Computed values

crystal  system  functional  remark  result
the reaction Rh(acac)(CO)2* → Rh(CO)2* + acac* on Rh(211) precovered with 7.9 NH per nm²  1.78 nm² cell, acac: acetylacetonate  RPBE//rev-vdW-DF2  DFT didn't follow the whole path  activation barrier from the adsorbed reactant 1.25 eV; energy of the transition state relative to the gas-phase reactant 1.26 eV
surface reaction CH3CH(CH3)OH* → CH3CH(CH3)O* + H* over Ir(111) at a Me-amd coverage of 2.5 per nm²  1.61 nm² cell, Me-amd: N,N'-dimethylacetamidinate  r²SCAN+rVV10//rev-vdW-DF2  the same calculation in rev-vdW-DF2 missed its lab check on clean surfaces' barriers  activation barrier from the adsorbed reactant 0.65 eV